At the PET-OMat-S (machine-learned potential) level, MgPtNiIn (F$\bar{4}$3m) (at p = 2 GPa) shows a volume of 15.8 Å³ per atom.
At the WC level, SrCuCrS3 (P21/m) (spins up-up-down-down) shows a maximum atom-resolved spin moment of 2.533 μ_B and a ΔE relative to the FM-initialised state of 38.83 meV per Cr atom.
According to HSE06, CaAg6Si2 (P4/mmm) has a bulk modulus B of 82 GPa.
According to PBEsol, FeCo5 (Cmmm) has a ΔH$_f$ of 0.02 eV atom⁻¹.
At the HSE06 level, LaRuPbSi (P2$_1$/m) shows a D(E) averaged from about 0.2 eV below to about 0.2 eV above E$_F$ of 0.299 states/eV per atom, a polycrystalline shear modulus in the Voigt-Reuss-Hill approximation of 54.93 GPa, a Young's modulus E in the Hill approximation of 139.4 GPa, a Poisson's ratio (Voigt–Reuss–Hill average) of 0.269, a longitudinal sound velocity v$_l$ (polycrystalline) of 4.419 km s⁻¹ and an aggregate shear-wave velocity V$_S$ of 2.482 km s⁻¹.
According to rVV10, RbBiH$_6$ (Pmmm) (at p = 2.5 GPa) has a volume of 14.5 Å³ per atom.
According to rSCAN, Y$_6$ScInN$_8$ (P2/m) ((100) biaxial strain, ε = -1.5%) has a calculated direct band gap of 0.855 eV.
According to r2SCAN, Hg2Zn2S3Te (R3m) (+1% biaxial strain in the (11-20) plane, other dimensions held) has an avg. NN distance r$_{NN}$ of 2.458 Å, a minimum distance from Zn to its nearest neighbors of 2.325 Å and a longest Zn–neighbour distance in the first coordination sphere of 2.477 Å.